| formula | symmetry | system | method | result | measured |
|---|---|---|---|---|---|
| Mo5Ag2 | Fmmm, orthorhombic | under biaxial strain of -2.25% in the (001) plane, other dimensions fixed | PET-OMat-S (machine-learned potential) | strain energy per atom 25.40 meV/atom; average in-plane stress (tensile positive) -11.83 GPa | - |
| B1 rubidium bromide | - | P = 3 GPa | GW (G0W0@PBE) | calculated Eg 7.0 eV | RbBr (Fm-3m) at ambient pressure: band gap = 7.7 eV (single crystal) |